Computed values

bare TiN(100), reaction [C4H7O]* + MoCl5 → Cl* + [C4H7O]MoCl4* at a full inhibitor layer of butanal (bound by butanal → C4H7O* + ½ H2; 5.6 per nm²), 1.78 nm² cell, gas at 10 Pa
functional: transition-state theory on rev-vdW-DF2//r2SCAN+rVV10
remark: not checked against measurements; each molecule is taken to wait as the bound ion; from a constrained structure, not a true saddle; other bonds change too; the top may be a constrained point on the way into the layer; with estimated vibrations
log10 of the reverse rate constant in s⁻¹ (400 °C): -5.4

α-AlF$_{3}$(01$\bar{1}$2), 5c site, reaction Al* + F* + CH3SH(g) → Al(SCH3)* + HF(g) at a top Al atom (originally bonded to 5 F), 1.92 nm² cell
functional: ωB97M-V//r2SCAN+rVV10
remark: not checked against measurements
reaction energy of the ligand's uptake: 0.70 eV

NiSi in Pnma, free-standing 0.57 nm diameter [001] nanowire, 12 atoms per repeat, as Ni6Si6
functional: r2SCAN
remark: partly reconstructed from the ideal cut; magnetic here, unlike the bulk, perhaps spuriously; functionals differ widely on its moments; its moments gain little, and may vanish with more k-points
density of states at the Fermi level: 0.567 states/(eV atom)

otherwise H-covered Ge(001)-2×1, reaction Si2H6(g) → SiH3* + SiH3* (dissociative adsorption; SiH3 goes to the Ge atom and SiH3 to the Sn atom) at the two atoms of one dimer (bare Ge and bare Sn), 2.56 nm² cell
functional: HSE06-D3(BJ)//r2SCAN+rVV10
remark: not checked against measurements
adsorption energy before reaction (negative if bound): -0.62 eV
reaction energy (from the separated reactants to the product): -1.99 eV

aqueous oxidation of the Ge-H bond of GeH(GeH3)2-H (a cluster model of germanium) by H2O2 with HF, 3 further explicit waters, etchant at 1 mol/L, its parts already together, one-step oxidation
functional: ωB97M-V/SMD//B3LYP-D4
remark: this method missed its lab check; probably too high, as this functional overestimates saddles with a long O-O bond
Gibbs energy of the transition state relative to the separated reactants (Ge-O forms, H-O forms, Ge-H breaks, O-O breaks and H transfer, 25 °C): 145.9 kJ/mol

zincblende BP, Na in an interstitial position, charge +1, no free-carrier scattering
functional: r2SCAN + T-matrix and Boltzmann transport
remark: this method missed its lab check on dopants that give free carriers
threshold defect concentration (lowering the lattice thermal conductivity at 300 K by 10%): 7.3e+18 cm⁻³
threshold defect concentration (lowering the lattice thermal conductivity at 300 K by 50%): 1.1e+20 cm⁻³

clean Cu(111), reaction [C4H9O3P]H* + Hf(NMe2)4 → [C4H9O3P]Hf(NMe2)3* + HNMe2 (Hf(NMe2)4 = tetrakis(dimethylamido)hafnium) at a full inhibitor layer of butylphosphonic acid (bound by BuPO3H2 → PC4H10O3* + ½ H2; 5.4 per nm²), less one molecule per cell,, 1.48 nm² cell, gas at 10 Pa
functional: transition-state theory on optB88-vdW//r2SCAN+rVV10
remark: not checked against measurements; the reference layer relaxed to a lower form; with estimated vibrations
log10 of the net rate per site in s⁻¹, ignoring competing reactions (150 °C): -13.6
log10 of the net rate per site in s⁻¹, ignoring competing reactions (250 °C): -12.0
log10 of the net rate per site in s⁻¹, ignoring competing reactions (350 °C): -10.9

OH-terminated amorphous SiO$_{2}$ (4.1 OH nm⁻²), surface Si atom (bonded to 4 O, and to O of the adsorbate; 1.5 Å below the adsorbate-free surface's top heavy atom) beside intact adsorbed AlMe2(OiPr), coverage 0.69 per nm²
functional: PBEsol ΔSCF on r2SCAN+rVV10 geometries
remark: its lab check passed, but had no case like this; one small patch, and a learned potential made the glass; the surface is metastable, as it has a lower form; at best metastable, as a reacted form is lower
core-level Si 2p3/2 binding energy (from the vacuum level of the adsorbate-free surface, calibrated to one measured line): 109.00 eV
core-level Si 2p3/2 binding-energy shift (relative to the substrate's own line): 0.42 eV

the reaction Si2Cl6* → SiCl2SiCl3* + Cl* on Si-terminated NiSi2(111)
functional: rev-vdW-DF2
remark: this method missed its lab check
activation barrier from the adsorbed reactant: 0.63 eV
energy of the transition state relative to the gas-phase reactant: 0.14 eV

wurtzite BeO, Ga-for-Be substitution
functional: r2SCAN with HSE06 band edges
remark: this method missed its lab check on levels
zero phonon line (hole capture at charge -1): 6.96 eV
relaxation energy (hole capture at charge -1): 1.83 eV
mean phonon energy (hole capture at charge -1): 81 meV
lower bound on the Huang Rhys factor (hole capture at charge -1): 22.4
classical barrier to nonradiative capture (hole capture at charge -1): 3.60 eV
emission width at 300 K (hole capture at charge -1): 0.95 eV

amorphous InGaZnO$_{4}$ cooled from the melt at 270 K/ps, O atom (of a hydroxyl; neighbours In at 2.12 Å (which has 6 O), In at 2.30 Å (6 O), In at 2.41 Å (4 O); H at 1.022 Å; 1.02 Å from the defect) at interstitial H (charge -1; as a hydroxyl; nearest metals Zn at 2.6 Å, In at 2.7 Å, In at 2.7 Å, In at 2.7 Å and In at 2.9 Å)
functional: HSE06 on r2SCAN geometries
remark: such values missed their lab check; a learned potential made the glass; it may ionize in a larger cell; metals trap two of the electrons, and in HSE06 such forms are almost never as stable as charge +1
quadrupole coupling C_Q of ¹⁷O: -3.56 MHz
field-gradient asymmetry η: 0.45

Pd single atom on freestanding 1H-MoS$_{2}$ (monolayer) with a 21.8° tilt grain boundary of 5-7 dislocation cores and Mo-Mo bonds, where it lands, in a periodic sheet of 120 atoms
functional: r2SCAN+rVV10
remark: the cell has a second, opposite boundary
highest filled level relative to the vacuum (on the atom's side): -5.41 eV
lowest empty level relative to the vacuum (on the atom's side): -5.25 eV

the gas-phase dissociative electron attachment e⁻ + ZnEt → Zn + C2H5⁻
functional: PBE0-D3(BJ)//ωB97X-D3(BJ)
remark: not checked against measurements
thermochemical threshold energy at 0 K: 0.86 eV

2,2,6,6-tetramethyl-3,5-heptanedione (enol) adsorbed on amorphous Si3N4 with 4.3 NH2 and 4.3 NH per nm², coverage 0.43 per nm², intact
functional: r2SCAN+rVV10
remark: not checked against measurements; one small patch, and a learned potential made the glass; the surface is metastable, as it has a lower form; at best metastable, as a reacted form is lower in r2SCAN+rVV10
adsorption energy (negative if bound): -0.86 eV

gaseous Ir(CO)3⁻, singlet, anion of: tricarbonyliridium
functional: ωB97X-D3(BJ)
Hirshfeld charge on the Ir atom: -0.25 e
Hirshfeld charge on each carbonyl ligand: -0.25 e

In-Ga-Zn oxide (amorphous, 3:1:2 metal atomic ratio), Ga atom (bonded to 5 O at 1.87 to 2.11 Å), defect-free, quenched sample 1
functional: LAK on r2SCAN geometries
remark: such values missed their lab check; a learned potential made the glass
quadrupole coupling C_Q of ⁷¹Ga: -14.9 MHz

amorphous oxide of In and Ga in the atomic ratio 2:1, O atom (of a hydroxyl; neighbours Ga at 1.91 Å (which has 5 O), Ga at 2.08 Å (5 O), In at 2.52 Å (6 O); H at 0.978 Å; 0.98 Å from the defect) at interstitial H (charge +1; as a hydroxyl; nearest metals Ga at 2.4 Å, In at 2.4 Å, Ga at 2.6 Å, Ga at 2.6 Å and In at 2.8 Å)
functional: r2SCAN ΔSCF
remark: a learned potential made the glass; includes a lasting rearrangement of the glass; without the cell's charged background, about 0.2 eV higher per unit of positive charge
core-level O 1s binding-energy shift (relative to its element's mean in the defect-free film): 1.81 eV

gaseous Ru(cod)(CO), name: carbonyl(1,5-cyclooctadiene)ruthenium
functional: ωB97X-D3(BJ)
zero-point energy: 5.230 eV

interstitial H in amorphous In-Zn oxide (In:Zn = 2:1)
functional: DD-PBE0
remark: a learned potential made the glass; not checked against measurements; some of its traps are shallow in r2SCAN, and may ionise in a larger cell
standard deviation over sites of the energy as a hydroxyl beside two trapped electrons less that as a hydride (charge -1): 0.58 eV

NiCl$_{2}$(10$\bar{1}$4) with one added NiCl$_{2}$ unit, reaction Ni* + 2 Cl* + pyridine(g) → NiCl2(py)(g) (py = pyridine) at the added Ni atom (originally bonded to 4 Cl), 1.44 nm² cell
functional: rev-vdW-DF2//r2SCAN+rVV10
remark: not checked against measurements
overall reaction energy per atom removed: -0.14 eV

the reaction SiH3I* → SiH2I* + H* on Si-terminated ZrSi2(021) (axes c < a < b)
functional: harmonic transition-state theory on rev-vdW-DF2
remark: this method missed its lab check on barriers
log10 of the forward rate constant in s⁻¹ (200 °C): 11.3
log10 of the forward rate constant in s⁻¹ (300 °C): 11.6
log10 of the forward rate constant in s⁻¹ (400 °C): 11.8
log10 of the backward rate constant in s⁻¹ (300 °C, per site at unit coverages): 0.9
log10 of the reaction probability per collision from the gas (300 °C): -0.3

(110)-cut slab of B1-MgO (Fm-3m) with 10 cationic layers and vacuum on both sides, 2×2 cell, with 1 × (O replaced by 2 F) on each face per 50 Å² cell
functional: r2SCAN+rVV10
remark: not checked against measurements
mean bond length of F bound to 2 cations (at the surface): 1.89 Å
mean Bader charge of F bound to 2 cations (at the surface): -0.87 e
mean bond length of F bound to 3 cations (at the surface): 2.03 Å
mean Bader charge of F bound to 3 cations (at the surface): -0.90 e
mean bond length of O bound to 4 cations (at the surface): 2.02 Å
mean Bader charge of O bound to 4 cations (at the surface): -1.63 e

Al$_{2}$O$_{3}$/Si(001) stack, mean line of the regular Si atoms inside the Si in a stack
functional: HSE06 ΔSCF
remark: one small model of the interface
core-level Si 2p binding energy (from the valence band maximum of Si, calibrated to one measured line): 99.17 eV

R3m InGaZnO$_{4}$ with 11.1% of the Zn atoms replaced by Ti (1.4×10²¹ cm⁻³), crystal with Ga and Zn in separate layers, periodic array of neutral dopants, at the undoped r2SCAN lattice, no spin-orbit coupling
functional: HSE06 on r2SCAN geometries
remark: this method missed its lab check
optical effective mass along c (undoped host with as many electrons in rigid bands): 0.534 m_e
optical effective mass perpendicular to c (undoped host with as many electrons in rigid bands): 0.424 m_e

polar orthorhombic (Pca21) HfO2 with C on 3.12% of the cation sites, stress-free, one quasi-random Hf31CO64 cell
functional: r2SCAN+rVV10
mean Born effective charge of C: 2.53 e
mean Born effective charge of Hf: 5.18 e
mean Born effective charge of O: -2.55 e

amorphous oxide of In and Ga in the atomic ratio 1:1, In atom (bonded to 6 O; 3.06 Å from the defect) at interstitial H (charge -1; as H on metal; nearest metals Ga at 1.5 Å, In at 1.9 Å, In at 3.1 Å, Ga at 3.2 Å and Ga at 3.2 Å)
functional: LAK on r2SCAN geometries
remark: such values missed their lab check, which had only other elements; a learned potential made the glass; usually not the lowest form at this charge
quadrupole coupling C_Q of ¹¹⁵In: 290 MHz

WC in P-6m2, randomly placed H atoms on C sites, 11.8 per 100 lattice sites, or 24% of the C sites
functional: PBEsol
remark: not fully relaxed
root-mean-square displacement of the atoms from their lattice sites: 0.27 Å
largest principal strain against the perfect crystal at equal volume (in any cell, uncertain by up to 2 points): 2.1 %

polar orthorhombic (Pca21) ZrO$_{2}$ with Mg on 3.12% of the cation sites and compensating vacancies on 1.56% of the O sites, (111) film at -1% biaxial strain, one quasi-random Zr31MgO63 cell, single domain, axis 1 the long one and 3 along the polarization as counted from fluorite
functional: PBEsol
remark: not checked against measurements
piezoelectric constant e33: -1.61 C/m²
piezoelectric constant e31: -1.21 C/m²
piezoelectric constant e32: -1.76 C/m²
piezoelectric constant e15: -0.21 C/m²
piezoelectric constant e24: 0.75 C/m²

the aqueous oxidation of the Ge-Ge bond of Ge(GeH3)3-GeH3 (a cluster model of germanium) by HO2⁻, 3 further explicit waters, etchant at 1 mol/L, multistep oxidation
functional: LC-ωPBE-D3(BJ)/SMD//B3LYP-D4
remark: this method missed its lab check; ωB97M-V's barriers for Ge and SiGe are far above those from measured etch rates
Gibbs energy barrier at 25 °C (largest rise from the reactants or any minimum reached first): 148.0 kJ/mol
log10 of the Eyring rate per bond in s⁻¹ (25 °C, 1 mol/L of etchant): -13.1

gaseous AlMe2I, name: iododimethylaluminium
functional: ωB97M-V//ωB97X-D3(BJ)
change in the cation's energy on relaxing from the neutral's geometry: -0.27 eV

L12 Ag$_{3}$In, r2SCAN structure
functional: HSE06 + Boltzmann transport with a constant mean free path
remark: not checked against measurements
transverse orbital magnetoresistance Δρ/ρ (averaged over three axes, with field times mean free path at 100 T nm): 1.6 %
transverse orbital magnetoresistance Δρ/ρ (averaged over three axes, with field times mean free path at 1000 T nm): 38 %
longitudinal orbital magnetoresistance Δρ/ρ (averaged over three axes, with field times mean free path at 100 T nm): 1.2 %
longitudinal orbital magnetoresistance Δρ/ρ (averaged over three axes, with field times mean free path at 1000 T nm): 26 %

gas-phase reaction Al(Me-amd)(CH3)2 → Al(CH3)2 + Me-amd, Me-amd: N,N'-dimethylacetamidinate
functional: a collision-limit estimate on PBE0-D3(BJ) with Lindemann falloff
remark: not checked against measurements
log10 of an upper bound on the rate constant in s⁻¹ (300 °C, in 100 Pa of N2): -24.0